First-principles data

| crystal | space group | system | method | ⟨dNN⟩ [Å] | distance between the top and bottom atomic planes of the slab [Å] | minimum distance between any two atoms [Å] |
|---|---|---|---|---|---|---|
| InSn | Pmmn, #59 | (001) surface plane, 13.4 Å thick layer | r²SCAN | 3.141 | 11.44 | 3.126 |